Computed values

Crystal & Space group & Theory & Remark & Result \\
\hline
CdAl$_4$As$_4$S & R3m, no. 160 & mTASK & - & hole mass (harmonic mean over directions) 0.396 m_e \\
Cd2HgSeTeS & C2 & r²SCAN & - & hole mass (harmonic mean over directions) 0.172 m_e; highest zone-centre vibration of the computed cell 263.1 cm⁻¹; energy of mixing from Cd2HgSeTe2 and Cd2HgSeS2 in the Imm2 structure 7.416 meV/atom \\
RbCdIrBr6 & P312 & GGA-PBEsol & doubtful & hole mass (harmonic mean over directions) 2.355 m_e \\
KBaAs & F$\bar{4}$3m, no. 216 & TASK & doubtful & hole mass (harmonic mean over directions) 1.498 m_e \\